Zn at the Σ5 (210)[001] symmetric tilt grain boundary in bcc Mo, one solute atom per 0.89 nm² by DFT-PBEsol (remark: the same calculation in r2SCAN missed its lab check) -> minimum segregation energy over all sites, relative to a substitutional site in bulk Mo (negative if bound) -0.56 eV